Task: estimate the MS1 result for RbClF2 (R-3m) (remark: doubtful).
Answer: harmonic mean of the directional hole effective masses 4.333 m₀

Q: What does TASK give for Mg2BaCs2S4 (C2/m) (remark: doubtful)?
A: The harmonic mean of the directional hole effective masses is 2.013 m₀.

Q: What does PBEsol give for CaBa2Cl6 (P-62m)?
A: The harmonic mean of the directional hole effective masses is 1.107 m₀, the G_Hill is 18.25 GPa, the aggregate Young's modulus Y (VRH) is 47.82 GPa, the c11 is 65.85 GPa and the c12 is 34.97 GPa.

Task: estimate the r2SCAN result for Na2Cs4PAs (P-6m2).
Answer: harmonic mean of the directional hole effective masses 2.659 m₀

Q: What does PBEsol give for MgZnI2 (P63/mmc)?
A: The harmonic mean of the directional hole effective masses is 1.084 m₀, the c11 is 28.86 GPa, the c12 is 7.13 GPa, the c13 is 0.36 GPa and the c33 is 8.76 GPa.

Task: estimate the TASK result for Ag2Cs3Cl (P4/mmm).
Answer: harmonic mean of the directional hole effective masses 0.364 m₀

Task: estimate the r2SCAN+D4 result for RbKAgSb (Ama2).
Answer: harmonic mean of the directional hole effective masses 1.727 m₀

Task: estimate the r2SCAN+D3(BJ) result for Zr2Te3SeCl4 (Cm).
Answer: harmonic mean of the directional hole effective masses 0.744 m₀, max. Γ phonon freq. (computed cell) 281.1 1/cm and ΔE_mix vs. C2/m ZrSe2Cl2 and C2/m ZrTe2Cl2 -10.62 meV per atom